Simulation summary

We ran LAK + Landauer transport on Cu at the Σ3 [1-10] symmetric tilt grain boundary with (111) boundary plane in bcc W (interstitial solute, 2.87×10¹⁴ atoms/cm²) (remark: the same calculation in r2SCAN missed its lab check on pure metals' clean boundaries; may not be converged) and found that its specific resistance added to the clean boundary's is -0.29 fΩ m², its specific resistance is 1.38 fΩ m², its mean electron reflection probability is 50.5 % and its Landauer conductance per area is 0.3648 ×10¹⁵ S/m².
When an O atom (bonded to 3 Ga at 1.86 to 1.92 Å) in amorphous indium-gallium oxide (1:2 In:Ga) (defect-free quenched configuration #6) is calculated with r2SCAN with semicore states (remark: such values missed their lab check; a learned potential made the glass), the quadrupole coupling C_Q of ¹⁷O is 6.32 MHz.
When a vanadium-for-silicon substitution in 4H-silicon carbide (polytype 4H, defect charge +1, Si position with 4-fold C coordination at 1.89-1.90 Å) is calculated with DFT-r2SCAN, the Bader charge of C (mean over 4 atoms 1.9 Å from the defect's centre) is -2.33 e and the Bader charge of Si (mean over 11 atoms 3.1 Å from the defect's centre) is 2.72 e.
When the P_N–Ca_Ga complex in wurtzite gallium(III) nitride (P6_3mc) (charge 0, spin 1/2, about C3v symmetry, nucleus: Ca with 4 N at 2.18 to 2.58 Å and 1 P at 2.61 Å, part of the defect, 2.61 Å from the atom with the most spin) is calculated with DFT-HSE06 (remark: the isotropic part lacks core polarization), the isotropic ⁴³Ca hyperfine coupling a is -21.9 MHz and the axial ⁴³Ca hyperfine coupling b (A∥ = a + 2b) is -5.74 MHz.
When Mn substituting for Co at the Σ9 (221)[1-10] symmetric tilt grain boundary of fluorite CoSi2 (solute coverage of 0.79 nm⁻²) is calculated with PBEsol + Landauer transport (remark: the same calculation in r2SCAN missed its lab check on pure metals' clean boundaries; a lower, rearranged form isn't counted; what a magnetic solute adds depends strongly on the functional; the functionals differ on the solute's moment; may not be converged; its magnetic state is unsure), the specific resistance added to the clean boundary's is -0.2 fΩ m², the specific resistance is 1.69 fΩ m², the mean electron reflection probability is 58.1 % and the Landauer conductance per area is 0.3437 ×10¹⁵ S/m².
When the reaction Ir(C2H4)2(Cp)* → Ir(C2H4)(Cp)* + C2H4* on Ir(111) precovered with 1.9 (Cp) per nm² (lateral cell area: 1.61 nm²) is calculated with RPBE//rev-vdW-DF2 (remark: the layer has a lower arrangement that the search missed; the barrier may be too high, as the path starts above the reactants' lowest state), the energy of the transition state relative to the gas-phase reactant is 2.63 eV.
When Cl-adsorbed In0.5Ga0.5As(110) (θ = 11.0 Cl/nm², initially adsorbate-free surface) (A = 1.46 nm² per surface cell) is calculated with r2SCAN+rVV10 (remark: a rebuilt layer, which a real surface needn't reach; from a provisional projection; the alloy is an ordered stand-in), the mean ICOHP of the intact back bonds to As before the modification (lifted surface Ga bonded to 2 Cl of the added atoms) is -5.45 eV and the mean ICOHP of the intact back bonds to As after the modification (lifted surface Ga bonded to 2 Cl of the added atoms) is -4.70 eV.
We ran DFT-r2SCAN on As substituting for N at an undissociated screw dislocation in boron nitride (F-43m) (Burgers vector 1/2⟨110⟩, line along ⟨110⟩, lowest-energy core found, one defect per 10.2 Å of dislocation line) and found that its distance from As to its nearest atom (in the bulk, charge 0) is 1.82 Å, its Löwdin charge of As (in the bulk, charge 0) is 0.71 e and its relaxation volume (in the bulk, charge 0) is 13.5 Å³.
We ran r2SCAN+rVV10 on SiH2I2 adsorbed at the bare (110) facet of GaAs (adsorbed without dissociation, 0.74/nm²) (remark: at best metastable, as a reacted form is lower in r2SCAN+rVV10) and found that its deformation energy of the surface is 0.06 eV, its deformation energy of the adsorbate is 0.01 eV, its interaction energy of the deformed adsorbate and surface is -0.91 eV, its nonlocal dispersion term of the adsorption energy is -0.42 eV, its zero-point energy change on adsorption is 0.01 eV and its highest harmonic wavenumber of the adsorbate is 2275 cm-1.
When Cu substitution for Al at the Al-terminated θ-CuAl2(001) ∥ N-terminated WC-type TaN(0001) CSL interface (antisite coverage of 1 per 1.08 nm², lattice matching 3:15 (surface cells), θ = 15°, ε(TaN) = 0.1%, -3.7%) is calculated with RPBE (remark: the same calculation in r2SCAN missed its lab check; an idealized interface, with no sites tried inside the TaN; the fracture surfaces are metastable; the conductor would break within itself first), the Rice-Wang change in the work of separation per antisite atom (negative if embrittling) (antisite atom on the CuAl2 fracture surface) is -0.54 eV.
We ran rev-vdW-DF2//r2SCAN+rVV10 on the reaction CH3* + H* → CH2* + H2(g) (elimination from an adsorbed fragment; the group's H leaves with the other site's H, and its C atom bonds to that site) at two bonded surface atoms (In-CH3 and N-H) on otherwise clean (10-10)-oriented InN surface (lateral cell area of 1.61 nm²) (remark: not checked against measurements; other bonds change too) and found that its activation barrier is 3.06 eV and its reverse barrier (from an intermediate) is 1.85 eV.
When one Cl atom replacing one O atom in amorphous Ga-Zn oxide (Ga:Zn atomic ratio 1:5) (O site with Zn nearest neighbors at 1.82, 2.05, 2.12 and 2.18 Å before doping, EC − EF = 0, energies referred to ½Cl2 and ½O2) is calculated with DFT-HSE06 (remark: a learned potential made the glass; not checked against measurements; one site in one model; includes a lasting rearrangement of the glass), the formation energy (charge +1) is 0.40 eV.
When the V_O–V_O complex in hafnon (hafnium orthosilicate) (q = -2) is calculated with DFT-r2SCAN (remark: such values missed their lab check), the initial-state O 1s binding-energy shift from the perfect crystal (one atom 4.2 Å from the defect's centre) is -0.33 eV.
We ran DFT-r2SCAN on an In atom (bonded to 6 O; 3.89 Å from the defect) at interstitial H (charge -1; as a hydroxyl; nearest metals In at 2.6 Å, In at 2.7 Å, In at 2.7 Å, In at 3.0 Å and In at 3.1 Å) in amorphous indium-zinc oxide (5:1 In:Zn) (remark: such values missed their lab check, which had only other elements; a learned potential made the glass; it may ionize in a larger cell; metals trap two of the electrons, and in HSE06 such forms are almost never as stable as charge +1; includes a lasting rearrangement of the glass) and found that its quadrupole coupling C_Q of ¹¹⁵In is 142 MHz and its field-gradient asymmetry η is 0.52.
We ran HSE06 (partly with r2SCAN force constants) + T-matrix and Boltzmann transport on a vanadium-for-indium substitution in zinc-blende indium(III) arsenide (1×10^20 uncharged defects per cm³, each with 2 unpaired electrons) (remark: the same calculation in r2SCAN missed its lab check; leaves out scattering by the defect's spin or reorientation) and found that its mean phonon-defect scattering rate from the force-constant change alone (0.5 THz) is 0.037 ns⁻¹, its mean phonon-defect scattering rate from the force-constant change alone (1 THz) is 0.95 ns⁻¹, its mean phonon-defect scattering rate from the force-constant change alone (1.5 THz) is 9.2 ns⁻¹ and its mean phonon-defect scattering rate from the force-constant change alone (2 THz) is 26 ns⁻¹.
When Si nitride Si-N scission by HF (Si(NHSiH3)2(NH2)-NHSiH3 cluster, aqueous phase) (explicit solvation by 3 further H2O, 1 mol dm⁻³ etchant, by an associative mechanism) is calculated with r2SCAN-D4/SMD//B3LYP-D4 (remark: this method missed its lab check), the Gibbs energy of the fourth intermediate relative to the separated reactants (adduct, 25 °C) is -14.5 kJ/mol and the Gibbs energy of the fourth transition state relative to the separated reactants (Si-N breaks, 25 °C) is -2.8 kJ/mol.